Calculated properties

InSb5Se4Te5 (Cm), sheet, 1 layer / r2SCAN+D3(BJ) / hole effective mass m$_{h}$* harmonically averaged over directions 0.402 m_0
SrSn$_{2}$As$_{2}$ (R-3m), Ge$_\text{Sn}$ center, 1/14 substitution / r2SCAN0 / theoretical largest spacing between adjacent energy levels near the Fermi level 0.970 eV / theoretical E$_{gap}$ (HOMO-LUMO) 0.970 eV
Ni$_{3}$Co$_{4}$Al (P4/mmm) / PBEsol+DMFT / largest lasting magnetic moment of any d shell in the paramagnetic regime 0.810 μB / largest instantaneous d-shell moment m$_{inst}$ 1.591 μB / quasiparticle mass enhancement 1/Z 2.216
CrIrAl2 (Fm-3m) / HISS / density of states N(E) averaged over approximately E$_{F}$ ± 0.4 eV 0.230 states/eV per atom / spin polarisation near the Fermi level 59.22 % / highest spin magnetic moment among all atomic sites 3.594 μB
LaPtPdIn(10-10) (P6$_{3}$mc), 8.0-Å-thick slab / GGA-PBEsol / density of states N(E) averaged over approximately E$_{F}$ ± 0.2 eV 0.589 states/eV per atom
Y$_{4}$AlS$_{3}$ (Cmmm), Va$_\text{Y}^{×}$ center (next to 2 Al and 4 S), 32 atoms/cell / LDA / density of states N(E) averaged over approximately E$_{F}$ ± 0.4 eV 0.408 states/eV per atom
Sc$_{2}$CrH$_{6}$(111) (Fm-3m), 7.5-Å-thick slab / HSE / theoretical band gap E$_{g}$ 1.66 eV
HfPtGe(10-10) (P-62m), 11.6-Å-thick slab / HISS / WF 3.80 eV
Hf$_{2}$PdNi$_{3}$Al$_{2}$ (P-4m2), Al$_\text{Hf}^{×}$ center, 32 atoms/cell / LDA / density of states N(E) averaged over approximately E$_{F}$ ± 0.4 eV 0.601 states/eV per atom
Co$_{3}$Si (Fm-3m), Ge$_\text{Si}$ center, 1/8 substitution / HSE (remark: doubtful: the cell isn't fully relaxed) / density of states N(E) averaged over approximately E$_{F}$ ± 0.4 eV 0.332 states/eV per atom / spin polarisation near the Fermi level -26.14 % / M$_{tot}$ per cell 36.61 μB / highest spin magnetic moment among all atomic sites 2.290 μB
SrNiSiN (P4/nmm) / GGA-PBEsol / density of states N(E) averaged over approximately E$_{F}$ ± 0.2 eV 0.351 states/eV per atom / modulus of rigidity (Hill average) 53.97 GPa / Young's modulus E in the Hill approximation 139.4 GPa / elastic tensor component C$_{11}$ 162.2 GPa / elastic tensor component C$_{12}$ 80.25 GPa / elastic tensor component C$_{13}$ 79.38 GPa
potassium dithiomolybdate (K$_{2}$MoO$_{2}$S$_{2}$) (C2/c) / HSE / a 11.58 angstrom / b lattice parameter 7.077 angstrom / c-axis lattice parameter 10.09 angstrom
MnSn$_{2}$SbO$_{8}$ (Cmmm), Va$_\text{O}^{×}$ center (next to 1 Mn, 1 Sb and 1 Sn), 24 atoms/cell / AM05 / density of states N(E) averaged over approximately E$_{F}$ ± 0.4 eV 0.093 states/eV per atom / spin polarisation near the Fermi level 92.88 % / M$_{tot}$ per cell 8 μB / highest spin magnetic moment among all atomic sites 3.572 μB
Hf$_{4}$ZrSe$_{8}$Te$_{2}$ (Cm) / rVV10 / density of states N(E) averaged over approximately E$_{F}$ ± 0.4 eV 0.196 states/eV per atom
In$_{6}$GaSb$_{7}$ (P1), Ga$_\text{i}^{×}$ center, supercell size: 28 atoms, reference: pure elements / r2SCAN+SOC (remark: doubtful: it includes the strain energy of another functional's geometry) / defect formation enthalpy ΔH$_{f}$ 1.56 eV
LaCuO$_{3}$ (R-3c), Mg$_\text{La}$ center, 1/8 substitution / rev-vdW-DF2 / density of states N(E) averaged over approximately E$_{F}$ ± 0.4 eV 0.251 states/eV per atom